With vdW-DF2, we obtain for tetragonal Fe<sub>4</sub>Pd (I4/mmm, No. 139) a magnetic moment of 2.22 μB per atom.
Calculations on rhombohedral GdAs<sub>2</sub>AlO<sub>6</sub> (R3, No. 146) (at 7.5 GPa) with PBEsol yield a magnetic moment of 0.70 μB per atom.
With LDA, we obtain for trigonal CuFeSe<sub>2</sub> (P3m1, No. 156) (+1.5% biaxial strain in the (0001) plane) a magnetic moment of 0.93 μB per atom.
Calculations on tetragonal Fe<sub>3</sub>Co<sub>2</sub>Mn (P4/mmm, No. 123) with PBEsol yield a magnetic moment of 2.05 μB per atom.
With rVV10, we obtain for monoclinic FeOCl (P2/c, No. 13) a magnetic moment of 0.00 μB per atom.
Calculations on BaSrMnWO₆ (No. 216) (pressure: 16 GPa) with PBEsol yield a magnetic moment of 0.10 μB per atom.
With PBEsol, we obtain for bcc Fe (-1.2% uniaxial strain along [001]) a magnetic moment of 2.11 μB per atom. Experiment gives unstrained Fe (Im-3m) a saturation moment per atom of 2.22 μB (bulk).
With optB86b-vdW, we obtain for monoclinic KCrO<sub>2</sub> (C2/m, No. 12) a magnetic moment of 0.00 μB per atom.
With PBEsol, we obtain for Fe3Co4Pt (Cmmm) (+2.4% uniaxial strain along [001]) a magnetic moment of 1.90 μB per atom.
With PBEsol, we obtain for orthorhombic Fe<sub>2</sub>RhCo (Cmmm, No. 65) (+0.5% biaxial strain in the (100) plane) a magnetic moment of 2.09 μB per atom.
Calculations on Co2Ir2NiCu3 (P1) (+0.8% biaxial strain in the (001) plane) with PBE yield a magnetic moment of 0.56 μB per atom.
Calculations on rhombohedral Sr<sub>3</sub>FeCoO<sub>6</sub> (R-3c, No. 167) with PBE+U yield a magnetic moment of 0.46 μB per atom.
With r2SCAN, we obtain for tetragonal MnFePtNi (P4mm, No. 99) a magnetic moment of 2.03 μB per atom.
Calculations on triclinic Mn<sub>3</sub>CuP<sub>2</sub>O<sub>9</sub> (P-1, No. 2) with r2SCAN yield a magnetic moment of 0.00 μB per atom.
With PBE, we obtain for α-Co (P6<sub>3</sub>/mmc, No. 194) a magnetic moment of 1.63 μB per atom. Experiment gives it a saturation moment per atom of 1.71 μB (hexagonal, low temperature).
Calculations on tetragonal VFe<sub>2</sub>Co (P4/mmm, No. 123) (+1.5% uniaxial strain along [100]) with r2SCAN (remark: doubtful) yield a magnetic moment of 1.31 μB per atom.
With PBEsol, we obtain for hexagonal Mn<sub>2</sub>P (P-62m, No. 189) (spins ferromagnetic) a magnetic moment of 1.13 μB per atom.
Calculations on cubic MnFe (Pm-3m, No. 221) (-3% uniaxial strain along [111]) with WC yield a magnetic moment of 1.48 μB per atom.
With PBEsol, we obtain for FeAg3 (Pmm2) a magnetic moment of 0.74 μB per atom.
With PBE, we obtain for tetragonal Mn<sub>6</sub>AuGaC<sub>2</sub> (P4/mmm, No. 123) (-0.5% biaxial strain in the (100) plane) a magnetic moment of 1.43 μB per atom.
With r2SCAN, we obtain for tetragonal Ti<sub>2</sub>CrMoAl<sub>12</sub> (P4/mmm, No. 123) (+2.25% uniaxial strain along [100]) a magnetic moment of 0.13 μB per atom.
With PBEsol, we obtain for trigonal La<sub>3</sub>Ti<sub>2</sub>AlO<sub>9</sub> (P-3m1, No. 164) (+3% shear strain between [0001] and [11-20]) a magnetic moment of 0.05 μB per atom.
With r2SCAN, we obtain for orthorhombic RuNbO<sub>4</sub> (Cmmm, No. 65) a magnetic moment of 0.20 μB per atom.
Calculations on hexagonal WMoBi<sub>2</sub>Br<sub>2</sub> (P-6m2, No. 187) with vdW-DF-cx yield a magnetic moment of 0.10 μB per atom.
With PBE+D3(BJ), we obtain for Mo2ReS6 (P3m1) (-1.5% biaxial strain in the (0001) plane) a magnetic moment of 0.00 μB per atom.
With rSCAN, we obtain for tetragonal SrInCrO<sub>4</sub> (I4mm, No. 107) (remark: not the ground state) a magnetic moment of 0.43 μB per atom.
With LDA, we obtain for VC (P-6m2) (+2% biaxial strain in the (0001) plane, other dimensions held) a magnetic moment of 0.00 μB per atom.
With PBE, we obtain for CrSe2 (Pa-3) a magnetic moment of 0.71 μB per atom.
Calculations on MnNi2Si (Fm-3m) with LDA yield a magnetic moment of 0.90 μB per atom.
Calculations on Cs2LiMoF6 (Fm-3m) with r2SCAN yield a magnetic moment of 0.30 μB per atom.
Calculations on tetragonal Ba<sub>2</sub>FeNbO<sub>6</sub> (P4/mmm, No. 123) (P4/mmm order with 67% unlike pairs) with WC yield a magnetic moment of 0.44 μB per atom.
Calculations on monoclinic Fe<sub>3</sub>CoPt<sub>4</sub> (C2/m, No. 12) (+1% uniaxial strain along [001]) with PBEsol yield a magnetic moment of 1.54 μB per atom.